NaCl-type vanadium monohydride was studied in DFT (PBE), where its volume per atom equals 8 Å^3/atom. Cd4SSe3 (Cm, no. 8) (+1% strain applied along the [010] axis) was studied in r2SCAN meta-GGA, where its computed direct gap Eg,dir equals 1.216 eV. PtCuAl3 (P3m1, no. 156) (ε_biax = +2% in the (0001) plane, all other strains zero) was studied in AM05, where its computed band gap equals 0.0 eV. In experiments on AgInSe2 (R-3m), a = 3.947, c = 19.884 Å (α-NaFeO2 type, 300 K, high-pressure phase, metastable at 1 bar). In experiments on AgInSe2 (chalcopyrite, I-42d), the density is 5.81 g/cm³ (X-ray). Within DFT (PBEsol), AgInSe2 (R-3m) is found to have a lattice constant a of 3.939 Å, a lattice parameter c of 19.36 Å, a D_calc of 7.288 g cm⁻³, a ⟨dNN⟩ of 2.787 Å, a distance from indium to the closest atom in its first coordination shell of 2.792 Å and a longest In bond length in the first coordination shell of 2.792 Å. A nanosheet of Ga2TeSe (uniaxial strain of +2% in the sheet plane, transverse to the shortest primitive vector) was studied in DFT (PBEsol), where its lowest Γ-point phonon frequency excluding acoustic modes (imaginary reported as negative) equals 47.41 cm-1. Within GFN1-xTB (tight binding), TaSi5C6 (P3m1) (remark: without LO-TO splitting) is found to have a highest Γ-point phonon frequency of 816 cm-1. WC-type MoN (P-6m2) (+1% uniaxial strain along [1-100]) was studied in PET-MAD-S 1.6 (machine-learned potential), where its lowest Γ-point phonon frequency excluding acoustic modes (imaginary reported as negative) equals 299.3 cm-1. Ni2AuSn (Cmcm, no. 63) (-2.4% strain applied along the [100] axis) was studied in DFT (PBEsol), where its longest Sn bond length in the first coordination shell equals 2.970 Å and its average strain perpendicular to the loading direction equals 1.148 %. zirconium mononitride (P63/mmc, no. 194) (-1.5% (0001) biaxial strain) was studied in optB88-vdW, where its mean density of states in a window of roughly ±0.2 eV centred on EF equals 0.280 states/eV per atom. Within DFT (PBE), Zn4S3Se (P3m1, no. 156) (ε_biax = +2% in the (0001) plane, all other strains zero) is found to have a ⟨dNN⟩ of 2.393 Å, a distance from sulfur to the closest atom in its first coordination shell of 2.372 Å and a longest S bond length in the first coordination shell of 2.416 Å. SrCaO2 (R-3m, no. 166) was studied in DFT-LDA, where its B0 equals 115 GPa. hcp cobalt (-3% (0001) biaxial strain) was studied in SevenNet-l3i5 (machine-learned potential) (remark: without LO-TO splitting), where its highest Γ-point phonon frequency equals 256 cm-1. cubic cesium lead tribromide (Pm-3m, no. 221) (shear strain of +5.4% between the [001] and [110] directions) was studied in DFT (PBEsol), where its total energy per atom referenced to zero strain equals 1.473 meV/atom and its shear stress τ equals 0.216 GPa. Within DFT-LDA, Sc2AlGaO6 (R3, no. 146) (ε_biax = +3.6% in the (0001) plane, all other strains zero) is found to have a harmonic mean of the directional hole effective masses of 0.917 m_0. Within PET-OMat-S+D3(BJ) (machine-learned potential), rhombohedral antimony triiodide (+1% (0001) biaxial strain) is found to have a total energy per atom referenced to zero strain of 0.717 meV/atom and a direction-averaged in-plane stress σip (positive for tension) of 0.261 GPa. Within DFT (PBE), β-lutetium pyrosilicate (using the In2Si2O7 cell parameters) is found to have a ⟨dNN⟩ of 1.734 Å and a ⟨dNN⟩ (Lu site, 6-fold coordination) of 2.206 Å. SnSi2 (P3m1, no. 156) was studied in B3LYP, where its computed direct gap Eg,dir equals 1.023 eV. scandium aluminate (Pm-3m, no. 221) was studied in DFT-LDA, where its harmonic mean of the directional hole effective masses equals 0.625 m_0. Within DFT (PBE), SiGe5N8 (I-4, no. 82) (-1% (001) biaxial strain) is found to have a lattice constant a of 6.762 Å, a lattice parameter c of 6.841 Å, a D_calc of 5.343 g cm⁻³, a ⟨dNN⟩ of 1.815 Å, a distance from germanium to the closest atom in its first coordination shell of 1.844 Å and a longest Ge bond length in the first coordination shell of 1.874 Å. Within DFT (PBEsol), Co2Pt3PdSi3 (Amm2, no. 38) (+0.75% strain applied along the [100] axis) is found to have a volume per atom of 13 Å^3/atom. Ba2TiRuO6 (Fm-3m, no. 225) (shear strain of +4.5% between the [110] and [001] directions) was studied in MACE-MPA-0 (machine-learned potential), where its total energy per atom referenced to zero strain equals 7.721 meV/atom and its shear stress τ equals 4.162 GPa. Au2In3Sn (R3m, no. 160) was studied in DFT (PBEsol), where its mean density of states in a window of roughly ±0.4 eV centred on EF equals 0.339 states/eV per atom. Within PET-OMat-S (machine-learned potential), VRuSi (F-43m, no. 216) is found to have a second-order elastic constant C11 of 154.2 GPa, a second-order elastic constant C12 of 159.1 GPa and a second-order elastic constant C44 of 13.72 GPa. Within PET-OMat-S (machine-learned potential), alpha-cristobalite GeO2 (P41212) (-1.2% biaxial strain in the (001) plane) is found to have a total energy per atom referenced to zero strain of 0.612 meV/atom and a direction-averaged in-plane stress σip (positive for tension) of -0.521 GPa.